First-principles data

| formula | symmetry | system | functional | remark | result | measured |
|---|---|---|---|---|---|---|
| Ag<sub>2</sub>BeSnSe<sub>4</sub> | I-42m | - | r2SCAN+rVV10 | - | avg. on-site spring constant k of Ag 53 N/m; avg. on-site spring constant k of Be 98 N/m; avg. on-site spring constant k of Sn 178 N/m; avg. on-site spring constant k of Se 124 N/m | - |
| Sr<sub>3</sub>Ge<sub>2</sub>B<sub>6</sub>O<sub>16</sub> | P-1 | mobile electrons | r2SCAN+SOC | - | highest power factor normalised by the relaxation time at 300 K 3.2 ×10¹⁰ W/(m K² s); highest power factor normalised by the relaxation time at 600 K 8.4 ×10¹⁰ W/(m K² s); highest power factor normalised by the relaxation time at 900 K 14 ×10¹⁰ W/(m K² s) | - |
| Ga<sub>3</sub>AlN<sub>4</sub> | Cm | - | DFT (r2SCAN) | signs depend on the cell's orientation | piezoelectric strain coefficient d<sub>31</sub> 2.0 pC/N; piezoelectric strain coefficient d<sub>32</sub> -0.8 pC/N; piezoelectric strain coefficient d<sub>33</sub> -1.2 pC/N; piezoelectric strain coefficient d<sub>35</sub> 0.1 pC/N | - |
| La2OS2 | Pnma | at 300 K | DFT (r2SCAN) | - | a-axis lattice thermal conductivity 1.5 W/(m K); κ<sub>L</sub> along b 5.0 W/(m K); phonon thermal conductivity parallel to c 2.8 W/(m K) | - |
| LiSrN | P4<sub>2</sub>/mmc | - | r2SCAN+SOC | The undoped crystal's own electrons and holes change the coefficient by 10 μV/K or more up to 10¹⁸ per cm³ at 600 K and up to 10¹⁹ at 900 K, and the second set's often at heavier doping and lower temperature too. Those values, of which some even have their sign reversed, hang on the gap, and on giving electrons and holes the same relaxation time. r2SCAN usually makes a gap too narrow. HSE06 gives these bands a gap of 1.14 eV | undoped conductivity σ divided by scattering time τ at 600 K 0.012 ×10¹⁸ per Ω m s; undoped conductivity σ divided by scattering time τ at 900 K 0.17 ×10¹⁸ per Ω m s | - |
| Sr3TiV2O9 | C2 | - | r2SCAN+U | - | one-dimensional r.m.s. amplitude of vibration of strontium atoms at 298 K 0.079 Å; one-dimensional r.m.s. amplitude of vibration of titanium atoms at 298 K 0.059 Å; one-dimensional r.m.s. amplitude of vibration of vanadium atoms at 298 K 0.057 Å; one-dimensional r.m.s. amplitude of vibration of oxygen atoms at 298 K 0.086 Å | - |
| Cu<sub>2</sub>HgSnSe<sub>4</sub> | Pmn2<sub>1</sub> | - | r2SCAN+rVV10 | - | vibrational Helmholtz free energy at 50 K 23 meV/atom; vibrational Helmholtz free energy at 100 K 16 meV/atom; vibrational Helmholtz free energy at 200 K -11 meV/atom; vibrational Helmholtz free energy at 298 K -48 meV/atom; vibrational Helmholtz free energy at 600 K -208 meV/atom; vibrational Helmholtz free energy at 1000 K -480 meV/atom | - |
| C14 Laves phase NbCo<sub>2</sub> | - | - | DFT (r2SCAN) | - | dω/dP of the highest-frequency phonon 2.8 cm-1/GPa; Grüneisen parameter of the highest-frequency mode 1.62; elastic bulk modulus 193 GPa | - |
| SnB4O7 | Pmn21 | electrons | r2SCAN+SOC | - | Seebeck coefficient at 600 K and a carrier concentration of 1e+18 cm⁻³ -536 μV K⁻¹; Seebeck coefficient at 600 K and a carrier concentration of 1e+19 cm⁻³ -340 μV K⁻¹; Seebeck coefficient at 600 K and a carrier concentration of 1e+20 cm⁻³ -159 μV K⁻¹; Seebeck coefficient at 600 K and a carrier concentration of 1e+21 cm⁻³ -34 μV K⁻¹ | - |
| Sr2AgBiO6 | P21/c | at 300 K | DFT (r2SCAN) | - | median mean free path (MFP) of heat-conducting phonons 39 nm; median heat-carrier speed 2.3 km s⁻¹; median lifetime of heat-carrying phonons 14 ps | - |
| BiSb<sub>3</sub>Te<sub>3</sub>S<sub>3</sub> | Cm | - | HSE06+SOC | - | intrinsic σ/τ along the most conductive axis at 300 K 0.0045 ×10¹⁸ per Ω m s; intrinsic σ/τ along the most conductive axis at 600 K 0.17 ×10¹⁸ per Ω m s; intrinsic σ/τ along the most conductive axis at 900 K 0.81 ×10¹⁸ per Ω m s; relaxation-time-normalized conductivity at 300 K (undoped, second-highest principal value) 0.0030 ×10¹⁸ per Ω m s; relaxation-time-normalized conductivity at 600 K (undoped, second-highest principal value) 0.12 ×10¹⁸ per Ω m s; relaxation-time-normalized conductivity at 900 K (undoped, second-highest principal value) 0.54 ×10¹⁸ per Ω m s | - |
| Ca<sub>2</sub>CdP<sub>2</sub> | Cmc2<sub>1</sub> | - | DFT (r2SCAN) | signs depend on the cell's orientation | r<sub>33</sub>^el 0.81 pm/V; r<sub>23</sub>^el 0.51 pm/V; r<sub>51</sub>^el -0.40 pm/V; r<sub>13</sub>^el -0.39 pm/V; r<sub>42</sub>^el 0.53 pm/V | - |
| Sm<sub>3</sub>SbO<sub>3</sub> | C2/m | evaluated at temperature T = 300 K | DFT (r2SCAN) | - | κ<sub>ph</sub> 2.7 W/(m K); k<sub>L</sub> (no isotope scattering) 2.7 W/(m K); lattice thermal conductivity at a crystallite size of 100 nm 2.0 W/(m K); phonon thermal diffusivity 1.5 mm²/s; isochoric heat capacity Cv 1.82 MJ/(m³ K); heat-capacity-weighted anharmonic linewidth (% of frequency) 3.0 | - |
| BaZn(SeO<sub>3</sub>)<sub>2</sub> | P2<sub>1</sub>/c | - | DFT (r2SCAN) | - | Se rms displacement from equilibrium along a, ⟨u_a²⟩^(1/2), at 298 K 0.109 Å; √⟨u_b²⟩ of Se at 298 K 0.114 Å; root-mean-square displacement of selenium along the c axis at 298 K 0.108 Å; O rms displacement from equilibrium along a, ⟨u_a²⟩^(1/2), at 298 K 0.131 Å; √⟨u_b²⟩ of O at 298 K 0.148 Å; root-mean-square displacement of oxygen along the c axis at 298 K 0.140 Å | - |
| NASICON-type magnesium titanium phosphate | - | - | hybrid DFT (HSE06) | - | ε<sub>inf</sub> 3.28; refraction index 1.81; optical anisotropy Δn 0.050; normal-incidence reflectance below the band gap 0.083; high-frequency polarizability α<sub>∞</sub> 45.0 Å³ per formula unit | - |
| SrCaMnTe<sub>3</sub> | Cmcm | - | r2SCAN+rVV10 and PBEsol+U | - | ε<sub>inf</sub> 7.11; vibrational part of the static dielectric constant 5.71; refraction index 2.67; optical anisotropy Δn 0.066; normal-incidence reflectance below the band gap 0.207; high-frequency polarizability α<sub>∞</sub> 30.6 Å³ per formula unit | - |
| åkermanite-type Sr<sub>2</sub>CoSi<sub>2</sub>O<sub>7</sub> | - | - | r2SCAN+U and HSE06 | - | ε<sub>inf</sub> 2.80; vibrational part of the static dielectric constant 5.46; refraction index 1.67; optical anisotropy Δn 0.023; normal-incidence reflectance below the band gap 0.064; high-frequency polarizability α<sub>∞</sub> 14.9 Å³ per formula unit | refractive index = 1.6766 (at 589 nm, greatest principal value) |
| BaLu2O4 | Fd-3m | - | DFT (r2SCAN) | - | volume 16.7 Å³/atom | - |
| Ba3CaSe4 | Cmmm | electrons | HSE06+SOC | - | Seebeck coefficient at 900 K and a carrier concentration of 1e+18 cm⁻³ -636 μV K⁻¹; Seebeck coefficient at 900 K and a carrier concentration of 1e+19 cm⁻³ -438 μV K⁻¹; Seebeck coefficient at 900 K and a carrier concentration of 1e+20 cm⁻³ -246 μV K⁻¹; Seebeck coefficient at 900 K and a carrier concentration of 1e+21 cm⁻³ -89 μV K⁻¹ | - |
| GaAlO<sub>3</sub> | R32 | - | DFT (r2SCAN) | - | isotropic average of the static dielectric tensor 11.8; average polar phonon energy 90 meV; ⟨ħω_ph⟩ 55 meV | - |
| Sr<sub>2</sub>SnS<sub>4</sub> | Ama2 | evaluated at temperature T = 300 K | r2SCAN+rVV10 | - | cutoff frequency for 50% of the phonon heat transport 41 cm-1; cutoff frequency for 90% of the phonon heat transport 139 cm-1 | - |
| Ca<sub>2</sub>(O<sub>2</sub>)Br<sub>3</sub> | C2/m | - | r2SCAN+rVV10 | without LO-TO splitting | highest phonon wavenumber at q = 0 (without LO–TO splitting) 1161 cm-1 | - |
| CdIn<sub>4</sub>As<sub>4</sub>S | R3m | - | r2SCAN+rVV10 | - | average phonon frequency 151 cm-1; θ<sub>D</sub> (from mean phonon frequency) 289 K; largest phonon DOS gap 42 cm-1; zero-point energy correction 28.1 meV/atom; mass-specific isochoric heat capacity at 298 K 0.261 kJ/(kg K) | - |
| thallium(I) tetrafluoroborate (TlBF<sub>4</sub>) | Pnma | - | DFT (r2SCAN) | without LO-TO splitting | highest phonon wavenumber at q = 0 (without LO–TO splitting) 1145 cm-1 | - |
| Cu<sub>2</sub>GaAlSe<sub>4</sub> | I-4 | - | DFT (r2SCAN) | - | electron Fröhlich parameter α<sub>e</sub> 0.183; polaronic binding energy of a conduction electron 6.3 meV; electron polaron effective mass 0.13 mₑ; hole Fröhlich coupling constant 0.387; E<sub>bind</sub> of the hole polaron 13 meV; average ħω_LO 34 meV | - |
| Ba<sub>3</sub>ZrSn<sub>2</sub>O<sub>9</sub> | P-3m1 | mobile electrons | r2SCAN+SOC | - | Seebeck coefficient at 300 K and a carrier concentration of 1e+18 cm⁻³ -362 μV K⁻¹; Seebeck coefficient at 300 K and a carrier concentration of 1e+19 cm⁻³ -176 μV K⁻¹; Seebeck coefficient at 300 K and a carrier concentration of 1e+20 cm⁻³ -51 μV K⁻¹ | - |
| lanthanum chromium oxide | No. 167 | - | r2SCAN+U | - | ω<sub>max</sub> 744 cm-1; average phonon frequency 338 cm-1; θ<sub>D</sub> (from mean phonon frequency) 649 K; largest phonon DOS gap 77 cm-1; zero-point energy correction 62.9 meV/atom; mass-specific isochoric heat capacity at 298 K 0.409 kJ/(kg K) | - |
| Sb2SeS2 | R-3m | holes | HSE06+SOC | - | Seebeck coefficient at 900 K and a carrier concentration of 1e+18 cm⁻³ 208 μV K⁻¹; Seebeck coefficient at 900 K and a carrier concentration of 1e+19 cm⁻³ 527 μV K⁻¹; Seebeck coefficient at 900 K and a carrier concentration of 1e+20 cm⁻³ 347 μV K⁻¹; Seebeck coefficient at 900 K and a carrier concentration of 1e+21 cm⁻³ 160 μV K⁻¹ | - |
| LaPdAs | P6<sub>3</sub>/mmc | - | DFT (r2SCAN) | - | avg. on-site spring constant k of La 85 N/m; avg. on-site spring constant k of Pd 84 N/m; avg. on-site spring constant k of As 118 N/m | - |
| MgAu<sub>2</sub>F<sub>8</sub> | P2<sub>1</sub>/c | evaluated at temperature T = 300 K | DFT (r2SCAN) | - | a-axis lattice thermal conductivity 2.4 W/(m K); κ<sub>L</sub> along b 0.88 W/(m K); phonon thermal conductivity parallel to c 1.8 W/(m K) | - |
| ordoñezite (zinc antimonate) | - | evaluated at temperature T = 600 K | DFT (r2SCAN) | - | frequency ω at which the normalized cumulative κ<sub>L</sub> of 100 nm grains reaches 50% 100 cm-1; frequency ω at which the normalized cumulative κ<sub>L</sub> of 100 nm grains reaches 90% 237 cm-1 | - |
| Cu2ZrF8 | I222 | - | r2SCAN and HSE06 | - | highest thickness-shear piezoelectric coupling K² 0.2 %; maximum effective transverse piezoelectric coefficient e<sub>31</sub>,f 0.09 C m⁻²; maximum thin-film energy harvesting figure of merit 0.12 GPa | - |